## cubic potassium cesium antimonide
HSE06 hybrid DFT results
calculated smallest direct band-gap energy E_g,dir: 1.77 eV
calculated SOC-corrected band gap: 1.59 eV
measured: band gap = 1.0 eV (cubic, p-type photocathode), band gap = 1.0 eV (cubic, AlCu2Mn type, p-type)

## monoclinic CuZnP4O12 (C2/c)
r²SCAN+U results
mean atomic volume: 12 Å³/atom